Computed values

* interstitial Re in amorphous Ta36Si14N50, relaxed from the largest voids, mean over sites: r2SCAN (remark: this method missed its lab check; a learned potential made the glass; the electronic state varies in some hops; the glass settled further at some sites; an estimate, as the glass settled further at some sites; single hops understate the barrier to diffusion) solution energy at the saddle point of the lowest-barrier hop, relative to bulk Re 2.84 eV
* cyclo[CCH2CH2CHCCH2CHCH]* → cyclo[CCH2CHCHCCH2CHCH]* + H* on Rh(100): RPBE//rev-vdW-DF2 intrinsic activation energy of the surface step, from the adsorbed reactant 0.55 eV
* ScI3(g) + 5/2 SiH2Cl2(g) -> ScSi(s) + 3/2 SiI2(g) + 5 HCl(g): r²SCAN+rVV10//rev-vdW-DF2 (remark: this method missed its lab check, putting depositions too far uphill) electronic reaction energy ΔE_r 6.77 eV, reaction free energy ΔG(T = 200 °C, p_i = 1 bar for each gas) 4.86 eV, reaction free energy ΔG(T = 300 °C, p_i = 1 bar for each gas) 4.49 eV, reaction free energy ΔG(T = 400 °C, p_i = 1 bar for each gas) 4.12 eV
* surface-hydroxylated (0001) α-Al2O3 (areal density of bridging OH = 15.3 nm⁻²), Mg atom (bonded to 3 O of the surface) of the adsorbed product of the step O-H* + O-Mg(C5H5)* → (O)2Mg* + CpH (earlier: MgCp2 binds at O-H and loses Cp as CpH), coverage 0.73 per nm²: r²SCAN+rVV10 (remark: the product may have lower forms) shortest Mg–O bond length to the surface 1.82 Å, length of the longest bond from magnesium to surface oxygen 1.89 Å, z − z(top heavy atom of the adsorbate-free surface) 0.4 Å
* gaseous Co(SiCl3)(CO), name: carbonyl(trichlorosilyl)cobalt: ωB97M-V//ωB97X-D3(BJ) (remark: not checked against measurements; unsure, as CCSD(T) disagrees) adiabatic EA 2.03 eV
* gaseous ScCp2(SH), name: bis(cyclopentadienyl)(sulfanyl)scandium: binary-encounter-Bethe (BEB) theory on Hartree-Fock orbitals with an ωB97M-V threshold (remark: not checked against measurements) electron collisional ionisation rate coefficient in a Maxwellian plasma with kT_e = 2 eV 1.4e-15 m³/s, electron collisional ionisation rate coefficient in a Maxwellian plasma with kT_e = 3 eV 8.9e-15 m³/s, electron collisional ionisation rate coefficient in a Maxwellian plasma with kT_e = 5 eV 4.8e-14 m³/s, electron collisional ionisation rate coefficient in a Maxwellian plasma with kT_e = 10 eV 2.2e-13 m³/s
* antipolar Pbca HfO2 co-doped with 6.25% Sc on the cation sublattice and 3.12% H on the anion sublattice, stress-free, one quasi-random Hf30Sc2O62H2 cell: r²SCAN+rVV10 effective CN of H 3.0, average bond distance of H to its bonded neighbors 2.176 Å
* amorphous InGaZnO4 (a-InGaZnO4), O atom (bonded to 1 Ga and 2 Zn; to 1 In, 1 Ga and 2 Zn without the defect; 3.21 Å from the defect) at an O vacancy with one H 3.5 Å away (charge -1; as H on metal; the missing O was bonded to 3 In and 1 Zn; the metals nearest to the vacant site are Zn at 1.5 Å, Zn at 1.7 Å, Zn at 1.8 Å, Zn at 2.4 Å and Zn at 3.2 Å): LAK on r²SCAN geometries (remark: such values missed their lab check; a learned potential made the glass; metals trap two of the electrons, and in HSE06 such forms are almost never as stable as charge +1; includes a lasting rearrangement of the glass) ¹⁷O C_Q -3.83 MHz